TiTaCo₃Ag [R3m], on the lattice of TiTaCo3Cu by HSE06 → computed band gap 0.00 eV
MgCd3Se4 [P21/m] by HSEsol → computed smallest direct gap 0.800 eV